MgOsO4 [Cmmm], (010) surface, 16.2 Å film by MS-B86bl -> surface energy 0.58 J/m2
hexagonal Ga2RuSc6 [P-62m, hexagonal], (10-10) surface plane, t_film = 13.2 Å by PET-OMat-S (machine-learned potential) -> surface energy 1.07 J/m2
trigonal Ga2NiRh3 [P-3m1, trigonal], (11-20) surface plane, t_film = 8.4 Å by PBEsol -> surface energy 1.97 J/m2
tetragonal TiCuGe [I4/mmm, tetragonal], (100) surface plane, t_film = 10.8 Å by HSE06 (remark: doubtful: it includes the strain energy of another functional's geometry) -> surface energy 2.25 J/m2
monoclinic Ca4PBr5 [C2/m, monoclinic], (010) surface plane, t_film = 8.3 Å by PBEsol -> surface energy 0.52 J/m2
hexagonal Cu2Ta [P6/mmm, hexagonal], (11-20) surface plane, t_film = 10.5 Å by HSE06 (remark: doubtful: it includes the strain energy of another functional's geometry) -> surface energy 2.40 J/m2
hexagonal GaMg2 [P6_3/mmc, hexagonal], (0001) surface plane, t_film = 21.6 Å by optB86b-vdW -> surface energy 0.70 J/m2
WRhNi6 [I4/mmm], (100) surface, 9.1 Å film by r²SCAN (remark: doubtful: it includes the strain energy of another functional's geometry) -> surface energy 2.62 J/m2